PBE run on YGa3N4 (Cmmm, orthorhombic), in the YSc3N4 lattice finished: total density of states (TDOS) at E_F = 0.119 states/eV per atom
LDA run on Al7PAs5Sb (Cm, monoclinic), in the Ga7PAs5Sb lattice finished: calculated band gap E_g = 0.41 eV
PW91 run on RhCo2 (P-3m1, trigonal) finished: density of states within about 0.2 eV of the Fermi energy = 1.263 states/eV per atom, mean carrier speed at the Fermi energy = 3.144 10⁵ m/s, electron spin polarization in an energy window around E_F = -42.81 %, highest spin magnetic moment among all atomic sites = 1.845 μB
RPBE run on cobalt metal (Fm-3m, cubic), spin-paired calculation (remark: doubtful: it includes the strain energy of another functional's geometry) finished: relative energy (reference: run with ferromagnetic initial moments) = 252.2 meV per Co atom
PBE+D3(BJ) run on Li2Nb4O11 (C2/m, monoclinic), under 12 GPa (remark: doubtful) finished: harmonic mean of the directional hole effective masses = 3.661 m_0
PBE run on NiAs-type CrTe (P63/mmc), spins alternating (0001) planes (remark: doubtful: it includes the strain energy of another functional's geometry) finished: energy difference ΔE relative to the ferromagnetically initialised solution = 82.09 meV per Cr atom
PBEsol run on InAlO3 (R3c, rhombohedral), under biaxial strain of +4.5% in the (11-20) plane, other dimensions fixed finished: strain energy per atom = 46.84 meV per atom, average of the two in-plane principal stresses (tension taken as positive) = 14.96 GPa
PBE run on zircon-type lutetium vanadate (remark: doubtful: it includes the strain energy of another functional's geometry) finished: ΔE_f = -2.91 eV/atom
r2SCAN run on InGaAlSb3 (Cm, monoclinic) finished: average volume per atom = 31.1 Å³/atom
vdW-DF-cx run on Au2BiInO4 (P-3m1, trigonal) (remark: doubtful: the gap is so narrow that the bands may be inverted) finished: harmonic mean of the directional hole effective masses = 1.512 m_0
PET-MAD-S 1.6 (machine-learned potential) run on AgCuSn2 (Pmm2, orthorhombic) finished: softest optical mode frequency at q = 0 (negative if unstable) = 31.29 cm^-1
PBEsol run on scheelite-type silver pertechnetate, ε_[001] = +1%, uniaxial (remark: doubtful) finished: harmonic mean of the directional hole effective masses = 1.978 m_0